Computed values

RPBE gives TiCoAl2 (space group P4/mmm) a DOS within ~0.2 eV of EF of 0.786 states/eV per atom and a ⟨vF⟩ of 3.092 10⁵ m/s.
rSCAN gives ordered CdSe0.75S0.25 (space group Pm-3m) (-1% (001) biaxial strain) (remark: doubtful) a DOS within ~0.2 eV of EF of 0.043 states/eV per atom.
rev-vdW-DF2 gives PtSeS (space group P3m1) (-1.5% (0001) biaxial strain) a DOS within ~0.2 eV of EF of 0.086 states/eV per atom, an E(ε) − E(0) of 4.634 meV atom⁻¹ and an avg. in-plane stress (+ = tension) of -2.601 GPa.
PBEsol gives Ca2Au2Pb (space group P4/mbm) (uniaxial strain ε = +2% along [110]) a DOS within ~0.2 eV of EF of 0.421 states/eV per atom.
WC predicts that rock-salt HfN (space group Fm-3m) has a DOS within ~0.2 eV of EF of 0.305 states/eV per atom and a ⟨vF⟩ of 10.87 10⁵ m/s.
SCAN predicts that YAl2Si2 (space group P-3m1) has a DOS within ~0.2 eV of EF of 0.305 states/eV per atom.
PW91 gives LuCeSn6 (space group P4/mmm) a DOS within ~0.2 eV of EF of 1.046 states/eV per atom, a spin polarization around the Fermi energy of 36.80 % and a highest spin moment of any atom of 0.686 μ_B.
r2SCAN+rVV10 gives Hf3Se5Te (space group P3m1) (remark: doubtful) a DOS within ~0.2 eV of EF of 0.081 states/eV per atom.
r2SCAN+rVV10 predicts that Ta6GeSi (space group Pm-3) has a DOS within ~0.2 eV of EF of 0.988 states/eV per atom.
PBE predicts that Ta3Ag3Sn2 (space group P4mm) (on the lattice of Zr3Ag3Sn2) has a DOS within ~0.2 eV of EF of 0.899 states/eV per atom.
PW91 gives SiGa (space group F-43m) a DOS within ~0.2 eV of EF of 0.561 states/eV per atom and a ⟨vF⟩ of 7.854 10⁵ m/s.
WC gives ZrMoN2 (space group P-3m1) a DOS within ~0.2 eV of EF of 0.309 states/eV per atom and a ⟨vF⟩ of 3.651 10⁵ m/s.
PBE predicts that PtSeTe (space group P3m1) (at a pressure of 2 GPa) has a DOS within ~0.2 eV of EF of 0.333 states/eV per atom and a ⟨vF⟩ of 5.317 10⁵ m/s.
LDA predicts that Au7Zn (space group P2/m) (uniaxial strain ε = -0.75% along [010]) has a DOS within ~0.2 eV of EF of 0.276 states/eV per atom.
PBEsol gives YRh2 (space group Fd-3m) (-0.75% (001) biaxial strain) (remark: doubtful: the k-mesh, or the interpolation on it, may be too coarse) a DOS within ~0.2 eV of EF of 0.553 states/eV per atom.
PBEsol gives FeCoMnNi (space group Pmmm) (keeping the FeCoPdNi lattice) a DOS within ~0.2 eV of EF of 1.651 states/eV per atom, a spin polarization around the Fermi energy of -12.79 % and a highest spin moment of any atom of 2.809 μ_B.